r²SCAN predicts that the (0001) surface of Fe2O3 (space group R-3c) (4.4 Å film) has a N(E) within ~0.2 eV of E_F of 0.471 states/eV per atom, a spin polarisation near the Fermi level of -98.20 % and a largest atomic spin magnetic moment of 3.237 μB. GGA-PBEsol gives the (110) face of B2 cesium chloride (film thickness 17.3 Å) a surface energy γ of 0.17 J m⁻². DFT-LDA gives the (11-20) face of ordered Si0.5Ge0.25Sn0.25 (space group R3m, No. 160) (4.1 Å slab, dangling bonds saturated with H) an IP of 5.00 eV. GGA-PBEsol gives the (100) face of NiCu intermetallic (space group C2/m, No. 12) (film thickness 6.2 Å) a surface energy γ of 2.33 J m⁻². SCAN gives the (110) face of fcc calcium (space group Fm-3m, No. 225) (film thickness 17.4 Å) (remark: doubtful: it includes the strain energy of another functional's geometry) a surface energy γ of 0.60 J m⁻². GGA-PBEsol gives the H(i)^{×} defect in silicon dioxide (space group Pna21, No. 33) (24-atom supercell) a net spin magnetisation per cell of 1 μB. HSE gives a nanosheet of molysite (iron(III) chloride) (space group R-3, No. 148) (3 layers thick) (remark: not the ground state) a largest atomic spin magnetic moment of 4.122 μB. GGA-PBEsol predicts that the (110) face of B2 CuZn (film thickness 8.2 Å) has a N(E) within ~0.2 eV of E_F of 0.342 states/eV per atom. GGA-PBE predicts that the (10-10) face of PdNi intermetallic (space group R-3m, No. 166) (film thickness 4.7 Å) has a work function Φ of 4.89 eV. HSE predicts that the (11-20) surface of MnHgSeTe (space group P3m1) (4.4 Å film) (remark: not the ground state) has a largest atomic spin magnetic moment of 4.485 μB. r²SCAN gives a sheet of Janus PtSSe (space group P3m1) (3 layers) (remark: doubtful: so small a gap may close between the k-points) a theoretical bandgap of 0.05 eV. AM05 gives Ag2In3 intermetallic (space group P-3m1, No. 164) (remark: doubtful: it includes the strain energy of another functional's geometry) a formation energy per atom of 0.01 eV per atom. PBE+D3(BJ) predicts that Hf2ZrSnO8 (space group I-42m) (remark: doubtful: the cell is unstable against strain in DFT) has an elastic constant C11 of 419.3 GPa, an elastic constant C12 of 136.3 GPa, an elastic constant C13 of 82.53 GPa, an elastic constant C33 of 285.0 GPa and an elastic constant C44 of 23.36 GPa. MACE-MPA-0 (machine-learned potential) predicts that BaSr3Sc2Nb2O12 (space group P4mm) has a maximum zone-centre phonon frequency ω_max of the modelled cell of 806.6 cm^-1. GGA-PBE gives the (100) face of TiMo intermetallic (space group Cmmm, No. 65) (film thickness 7.9 Å) a N(E) within ~0.2 eV of E_F of 1.302 states/eV per atom. GGA-PBE gives the (001) face of Fe2Co intermetallic (space group Fmmm, No. 69) (film thickness 12.1 Å) a magnetic moment of 2.34 Bohr magnetons per atom. HSE06@PBE gives PbSi5C6 (space group Cm, No. 8) a theoretical max. energy gap near E_F of 1.464 eV and a theoretical energy gap between occupied and unoccupied states of 1.464 eV. rSCAN gives Cu4Mn2SiGeS8 (space group Pm) (remark: doubtful) an electron effective mass of 1.16 mₑ. GGA-PBE predicts that the hafnium tantalum niobium carbide HfTaNbC3 (space group Imm2, No. 44) has a N(E) within ~0.2 eV of E_F of 0.288 states/eV per atom. GGA-PBE gives the (11-20) face of ordered Sc0.5Ga0.5N (space group P3m1, No. 156) (film thickness 5.1 Å) a theoretical bandgap of 1.48 eV. GGA-PBEsol gives a (001) film of AuAl (about 12 Å thick) a N(E) within ~0.2 eV of E_F of 0.331 states/eV per atom. GGA-PBEsol predicts that the (110) face of Heusler VMn2Al (film thickness 4.1 Å) (remark: doubtful) has a surface energy γ of 2.60 J m⁻². r²SCAN gives the (010) face of ordered Sb2Te2.5Se0.5 (space group Cm, No. 8) (film thickness 8.5 Å) an IP of 4.99 eV. r²SCAN predicts that ZrTiN2 (space group P-6m2) has a N(E) within ~0.2 eV of E_F of 0.281 states/eV per atom.